DFT results

[r2SCAN ΔSCF on r2SCAN+rVV10 geometries] bare Si(100), with buckled dimers (p(2×2)), Zr atom (bonded to 4 N, and to 2 Si of the surface) of intact adsorbed Zr(NEtMe)4, coverage 0.42 per nm² (remark: not checked against measurements; partly dissociated, with a bond stretched by over 18%; less sure for a transition metal in a compound): initial-state part of the Zr 3d5/2 shift (relative to Zr bonded to 4 N in gaseous Zr(NEtMe)4) = 2.77 eV